Zn4Te3S in Pmm2
functional: r²SCAN+rVV10
formation energy: -0.61 eV per atom